Calculated properties

At the HSE06 on r²SCAN geometries level, the recoil ejection of Si(OH) from the surface of Si0.5Ge0.5(100) terminated with OH on the Si and H on the Ge of every mixed Si–Ge dimer, in an alternating arrangement along the row (kick along the outward normal to the group Si(OH) as a whole, which has 3 Si-Ge bonds to the surface and whose Si lies 2.10 Å below the highest atom, 1.22 nm² cell at 0 K) (remark: not checked against measurements) shows a frozen-atom removal energy (to take neutral Si(OH) far away with every atom frozen) of 5.78 eV.
At the RPBE on r²SCAN geometries level, the recoil ejection of H2O from the surface of α-cristobalite SiO2(101) with 4.9 single silanols per nm², then modified (added HF: 1.2 per nm²) (kick along the outward normal to the group H2O as a whole, which has no covalent bonds to the surface and whose H lies 0.12 Å below the highest atom, 1.63 nm² cell at 0 K) (remark: not checked against measurements) shows a frozen-atom removal energy (to take neutral H2O far away with every atom frozen) of 0.53 eV.
According to r2SCAN, the recoil ejection of TiCl from the surface of initially bare TiN(100), then modified (added Cl: 1.4 per nm²) (kick along the outward normal to the group TiCl as a whole, which has 5 Ti-N bonds to the surface and whose Ti lies 2.35 Å below the highest atom, 0.71 nm² cell at 0 K) (remark: not checked against measurements) has a frozen-atom removal energy (to take neutral TiCl far away with every atom frozen) of 8.26 eV.
According to r2SCAN, the recoil ejection of H from the surface of initially clean W(110) with 1.2 H atoms added per nm² (kick along the outward normal to the H atom, which has 3 H-W bonds to the surface and is outermost, 0.85 nm² cell at 0 K) (remark: this method missed its lab check on differences between elements' cohesive energies) has a frozen-atom removal energy (to take neutral H far away with every atom frozen) of 3.16 eV.